{"compound": "Cl-covered Si0.5Ge0.5(001)-(2×1) under −2.0% epitaxial strain, commensurate with Si", "system": "reaction H2(g) + Cl* → H* + HCl(g) (exchange with a surface group; the two bonds swap partners) at a surface Si atom, 2.36 nm² cell", "method": "ωB97M-V//r2SCAN+rVV10", "remark": "not checked against measurements; one random arrangement of the alloy", "transition-state energy relative to the adsorbed state [eV]": 2.07, "apparent activation energy (TS relative to the separated reactants) [eV]": 2.02, "reverse barrier from the adsorbed products [eV]": 1.48}
{"compound": "clean, stepped (001) surface of silicon (2×1, SB steps, rebonded edge)", "system": "reaction C2H4(g) → C2H4* (addition to dangling bonds; one C atom bonds to each site) at two neighbouring rebonded atoms at a step's foot (bare Si and bare Si), 4.73 nm² cell", "method": "r2SCAN+rVV10", "remark": "this method missed its lab check on barriers; no saddle was found; the barrier from the intact adsorbed state is unknown; the steps were kept buckled, though a level form with spins is lower in some methods", "activation barrier relative to the start of the reaction pathway [eV]": 0.00}
{"compound": "α-cristobalite SiO2(101) with 4.9 single silanols per nm²", "system": "reaction O-SiMe2(NMe2)* + OH → O-SiMe2(NMeCH2)* + H2O (hydrogen abstraction by a radical; following O-H* + SiMe2(NMe2)2 → O-SiMe2(NMe2)* + HNMe2; the grafted Si is bonded to one O of the surface), 1.63 nm² cell", "method": "r2SCAN+rVV10", "remark": "not checked against measurements; no saddle was found", "activation barrier relative to the start of the reaction pathway [eV]": 0.00, "effective energy barrier including the desorption step (largest climb from any state to any later state) [eV]": 0.26}
{"compound": "OH-terminated α-Al2O3(0001) with a bridging-OH coverage of 15.3 per nm²", "system": "reaction O-H* + SiMe3(NC4H8) → O-SiMe3* + pyrrolidine (first ligand exchange), 1.37 nm² cell", "method": "r2SCAN+rVV10", "remark": "this method missed its lab check on barriers", "transition-state energy relative to the adsorbed state [eV]": 2.03, "apparent activation energy (TS relative to the separated reactants) [eV]": 1.13, "reverse barrier from the adsorbed products [eV]": 2.06, "effective energy barrier including the desorption step (largest climb from any state to any later state) [eV]": 2.03}
{"compound": "H-covered Ge(001)-2×1, strained by +1.5% in its plane", "system": "reaction H* + H* → H2(g) (recombinative desorption) with one atom from each of two neighbouring top atoms that aren't dimerised (GeH-H and GeH-H), 2.64 nm² cell", "method": "rev-vdW-DF2//r2SCAN+rVV10", "remark": "r2SCAN+rVV10 missed its lab check on barriers; a lower path may exist", "activation energy [eV]": 1.80, "reverse barrier from the adsorbed products [eV]": 1.93}
{"compound": "a-InGaZnO4 surface, no adsorbates", "system": "etch step (*F)2(*O)2(*OH)Zn → the surface without it + ZnF2(g) (ZnF2 leaving; once the site has reacted with 2 HF), 1.16 nm² cell", "method": "HSE06-D3(BJ)//r2SCAN+rVV10", "remark": "not checked against measurements; one patch of a glass that a learned potential made; other bonds change too; the products lie above the transition state; the saddle covers only part of the step", "activation energy [eV]": 1.24, "overall activation barrier including product desorption (maximum energy increase from any state to a subsequent one) [eV]": 2.82}
{"compound": "β-Si3N4(0001) with mixed OH/NH termination (6.0 and 6.0 groups per nm², respectively)", "system": "reaction AcOH → OAc* + H* (by O-H scission, opening one of the surface's Si-N bonds; AcOH = acetic acid), 1.50 nm² cell", "method": "optB88-vdW//r2SCAN+rVV10", "remark": "r2SCAN+rVV10 missed its lab check on barriers; a higher saddle may lie on the way; a lower path may exist; the slab has a lower form", "ΔE‡ (from the adsorbed state) [eV]": 1.74, "apparent barrier (transition state vs. separated reactants) [eV]": 0.91}
{"compound": "GaN(10-10) with all top-layer Ga and N atoms singly terminated by OH and H, respectively", "system": "etch step *Ga + *OH + HF(g) + H2O(g) → *Ga-F + H2O(g) + H2O(g) (HF turning OH into H2O, with H2O as the proton's relay), 0.99 nm² cell", "method": "RPBE//r2SCAN+rVV10", "remark": "not checked against measurements", "intrinsic activation barrier (referenced to the adsorbed reactants) [eV]": 0.43, "E(TS) − E(separated reactants) [eV]": -0.14, "reverse barrier from the adsorbed products [eV]": 0.26, "overall E_a (max. rise from any state to a later one, incl. desorption) [eV]": 0.43}
{"compound": "α-AlF3(01-12) (CN = 5 site)", "system": "ligand transfer F* + SiHCl(CH3)2 → Cl* + SiHF(CH3)2, which hands Cl to a top Al atom (originally bonded to 5 F), 1.92 nm² cell", "method": "rev-vdW-DF2//r2SCAN+rVV10", "remark": "r2SCAN+rVV10 missed its lab check on barriers", "ΔE‡ relative to the adsorbed state [eV]": 0.61, "energy of the transition state relative to the isolated reactants [eV]": -0.32, "reverse barrier from the adsorbed products [eV]": 0.39}
{"compound": "amorphous HfO2 with 6.7 OH per nm²", "system": "reaction RuCpEt(CO)2 → Ru(C5H5)(CO)2* + Et* (RuCpEt(CO)2 = dicarbonyl(cyclopentadienyl)(ethyl)ruthenium), 1.19 nm² cell", "method": "rev-vdW-DF2//r2SCAN+rVV10", "remark": "r2SCAN+rVV10 missed its lab check on barriers; a lower path may exist; a structure isn't fully relaxed; one patch of a glass that a learned potential made; the saddle may be that of another motion", "ΔE‡ (from the adsorbed state) [eV]": 2.45, "apparent barrier (transition state vs. separated reactants) [eV]": 1.59}
{"compound": "bare wz-ZnO(10-10)", "system": "ligand transfer O* + NbCl5 → O-NbCl4* + Cl*, which hands Cl to a top Zn atom (originally bonded to 3 O), 1.34 nm² cell", "method": "r2SCAN+rVV10", "remark": "not checked against measurements; a higher saddle may lie on the way", "ΔE‡ relative to the adsorbed state [eV]": 0.19, "energy of the transition state relative to the isolated reactants [eV]": -3.72, "barrier height for the reverse reaction [eV]": 0.35}
{"compound": "clean (111) surface of copper", "system": "reaction Hf(MeCp)2Me(OMe) → Hf(MeCp)2(OMe)* + Me* (Hf(MeCp)2Me(OMe) = methoxo(methyl)bis(methylcyclopentadienyl)hafnium), 1.48 nm² cell", "method": "r2SCAN+rVV10", "remark": "this method missed its lab check on barriers; from a constrained structure, not a true saddle", "ΔE‡ (from the adsorbed state) [eV]": 0.55, "apparent barrier (transition state vs. separated reactants) [eV]": -0.63}
{"compound": "hydroxylated m-ZrO2(-111) surface (4.5 bridging OH/nm²)", "system": "reaction O-H* + Mo(PhEt)2 → O-Mo(PhEt)(PhEt·H)* (Mo(PhEt)2 = bis(ethylbenzene)molybdenum), 1.33 nm² cell", "method": "optB88-vdW//r2SCAN+rVV10", "remark": "r2SCAN+rVV10 missed its lab check on barriers; a lower path may exist", "ΔE‡ (from the adsorbed state) [eV]": 1.28, "apparent barrier (transition state vs. separated reactants) [eV]": 0.03}
{"compound": "bare InP (001) slab with a mixed-dimer 2×4 reconstruction", "system": "reaction Sb(CH3)3(g) → Sb(CH3)2* + CH3* (dissociative adsorption; Sb(CH3)2 goes to the In atom and CH3 to the P atom) at the two atoms of one dimer (bare In and bare P), 2.77 nm² cell", "method": "HSE06-D3(BJ)//r2SCAN+rVV10", "remark": "r2SCAN+rVV10 missed its lab check on barriers", "transition-state energy relative to the adsorbed state [eV]": 2.62, "apparent activation energy (TS relative to the separated reactants) [eV]": 1.63, "reverse activation barrier E_a(rev) [eV]": 3.00}
{"compound": "hydroxylated anatase TiO2(001) (4.7 terminal OH nm⁻²)", "system": "reaction O-H* + O-Ti(OiPr)3* → (O)2Ti(OiPr)2* + iPrOH (later ligand exchange; following O-H* + Ti(OiPr)4 → O-Ti(OiPr)3* + iPrOH; the grafted Ti is bonded to one O and one OH of the surface), 1.28 nm² cell", "method": "HSE06-D3(BJ)//r2SCAN+rVV10", "remark": "r2SCAN+rVV10 missed its lab check on barriers", "activation energy [eV]": 0.16, "reverse barrier from the adsorbed products [eV]": 0.07, "effective energy barrier including the desorption step (largest climb from any state to any later state) [eV]": 1.45}
{"compound": "clean Ge(001)-(2×1)", "system": "reaction 2 As (top layer) → As2(g) + a dimer vacancy (desorption of a group V dimer) at the two atoms of one dimer (bare As and bare As), 2.56 nm² cell", "method": "rev-vdW-DF2//r2SCAN+rVV10", "remark": "not checked against measurements; no saddle was found", "activation energy [eV]": 4.00}